Calculated properties

With MACE-MPA-0 (machine-learned potential), we obtain for GaCoSc₂ [P4/mmm] a cell volume per atom of 17.0 Å³ per atom.
Calculations on BiPd₆Ta [P4/mmm] with rMS-RPBEl yield a ΔEf of -0.37 eV/atom.
Calculations on Al₄Pd₂Sc₃ [P-6] with rMS-RPBEl yield a ΔEf of -0.78 eV/atom.
Calculations on Rh4InAl3 [P4/mmm] (-2% biaxial strain in the (001) plane) with r2SCAN yield an ε⊥ (normal to the (001) plane) of 3.139 %.
Calculations on ordered ZnS₀.₇₅Te₀.₂₅ [Pm] with PET-OMat-S (machine-learned potential) yield a ΔEf of -0.68 eV/atom.
With r2SCAN, we obtain for Tl₅MgAu₆Ba₂ [Pm] an electronic density of states near the Fermi level (within about 0.4 eV) of 0.398 states/eV per atom.
With r2SCAN, we obtain for Ga₆Sr₄O₁₂S [I-43m] a bulk modulus of 83 GPa.
With HSE06+D3, we obtain for ScSb3Se4Te2 [Cm] (-1% uniaxial strain along [010]) a calculated Eg of 0.96 eV.
With evGW@r²SCAN, we obtain for ordered PbSr₀.₅Ca₀.₅S₂ [P2/m] a calculated smallest direct gap of 2.787 eV.
With PBEsol, we obtain for PbBa₂S₃ [P-3m1] a modulus of rigidity (Hill average) of 26.32 GPa, a VRH-averaged elastic modulus E of 67.32 GPa, a C11 of 83.52 GPa, a C12 of 28.36 GPa and a C13 of 39.86 GPa.
With r2SCAN, we obtain for Co₂Sc₂Mg₃ [C2/m] an electronic density of states near the Fermi level (within about 0.2 eV) of 0.607 states/eV per atom.
Calculations on Ag₃RhLa₄ [Pmm2] with PBEsol yield a cell volume per atom of 26.3 Å³ per atom.